[RPBE on r²SCAN geometries] Mo (Im-3m, cubic), iridium on the molybdenum sublattice at the γ_us configuration for (112) slip by 1/2[11-1] (remark: not checked against measurements): E_seg at the site nearest the fault plane, negative for binding = -0.883 eV
[HSE06 on r²SCAN geometries (VASP)] GaAs (F-43m, cubic), germanium on a gallium site at an antiphase domain boundary lying on (110), after sliding sideways from the ideal structure, charge +1 (remark: not checked against measurements): E_seg at the site nearest the fault plane, negative for binding = -0.375 eV
[r²SCAN (VASP)] Ge (Fd-3m, cubic), Ar interstitial at the (111) ISF, charge 0 (remark: not checked against measurements): E_seg at the most favorable fault site, negative for attraction to the fault = -1.436 eV
[PBEsol on r²SCAN geometries] BN (F-43m, cubic), Si_B at the (111) intrinsic stacking fault, charge +1 (remark: not checked against measurements): dopant segregation energy at the site closest to the fault plane, taken from the side of the polar fault with the lower dopant energy, negative values meaning segregation is favored = -0.160 eV
[RPBE on r²SCAN geometries] Cu (Fm-3m, cubic), tungsten on the copper sublattice at the γ_us configuration for (110) slip by 1/2[1-10] (remark: not checked against measurements): E_seg at the site nearest the fault plane, negative for binding = 0.201 eV, segregation energy at the lowest-energy site near the fault (negative = bound) = -0.053 eV
[RPBE on rescaled r²SCAN geometries (VASP)] Al (Fm-3m, cubic), H interstitial at the (111) ISF (remark: not checked against measurements): E_seg at the most favorable fault site, negative for attraction to the fault = -0.030 eV, segregation energy at the lowest-energy site near the fault (negative = bound) = -0.030 eV
[RPBE on r²SCAN geometries] Ta (Im-3m), Os on Ta's site at the coherent twin boundary on (112), after sliding sideways from the ideal structure (remark: not checked against measurements): E_seg at the site nearest the fault plane, negative for binding = 0.284 eV, segregation energy at the lowest-energy site near the fault (negative = bound) = 0.105 eV
[DFT-r2SCAN] Ru (P63/mmc), Hf on Ru's site at the I1 stacking fault on (0001) (remark: not checked against measurements): E_seg at the site nearest the fault plane, negative for binding = -0.384 eV
[HSE06 on r²SCAN geometries] ZnSe (F-43m, cubic), Mn substituting for Zn at the (111) coherent twin boundary, a rotation twin, charge 0 (remark: not checked against measurements): E_seg at the site nearest the fault plane, negative for binding = -0.010 eV
[BEEF-vdW on rescaled rev-vdW-DF2 geometries] single In-for-Si substitution in the terminating Si plane of IrSi(011), axes b < a < c (remark: the same calculation in rev-vdW-DF2 missed its lab check on pure metals; reference state: a whole plane shifted sideways, so it may depend on the slab's size): ΔE_seg (this site minus the equivalent site at 4.5 Å depth) = -1.63 eV
[HSE06 on r²SCAN geometries] InAs (F-43m, cubic), Sn substituting for As at the (111) coherent twin boundary, a rotation twin, charge -1 (remark: not checked against measurements): dopant segregation energy at the site closest to the fault plane, taken from the side of the polar fault with the lower dopant energy, negative values meaning segregation is favored = 0.010 eV, dopant segregation energy at the most favorable site near the fault, taken from the side of the polar fault with the lower dopant energy, negative values meaning segregation is favored = 0.004 eV
[PBEsol on r²SCAN geometries] RuAl (Pm-3m, cubic), silicon on a ruthenium site at an antiphase domain boundary lying on (112), with a shift of 1/2[11-1], after sliding sideways from the ideal structure (remark: not checked against measurements; may be too low, as whole planes slid): E_seg at the site nearest the fault plane, negative for binding = -1.185 eV
[RPBE on r²SCAN geometries] Au (Fm-3m, cubic), Ge substituting for Au at the (111) coherent twin boundary (remark: not checked against measurements): E_seg at the site nearest the fault plane, negative for binding = -0.021 eV
[DFT-r2SCAN] CdS (P63mc, hexagonal), interstitial helium atom at an I₂-type stacking fault on (0001), charge 0 (remark: not checked against measurements): E_seg at the most favorable fault site, negative for attraction to the fault = 0.128 eV, segregation energy at the lowest-energy site near the fault (negative = bound) = -0.001 eV
[BEEF-vdW on rescaled rev-vdW-DF2 geometries] substitutional Mg on the Ni site 0.7 Å below the Ni-terminated δ-Ni2Si(100) surface, axes b < a < c, Mg relaxes off the site (remark: the same calculation in rev-vdW-DF2 missed its lab check on pure metals): ΔE_seg (this site minus the equivalent site at 3.8 Å depth) = -1.26 eV
[r²SCAN (VASP)] Si (Fd-3m, cubic), antimony at a substitutional silicon site at the extrinsic stacking fault on the (111) plane, charge 0, with its carrier, as in a heavily doped crystal (remark: not checked against measurements): E_seg at the site nearest the fault plane, negative for binding = 0.003 eV, segregation energy at the lowest-energy site near the fault (negative = bound) = -0.038 eV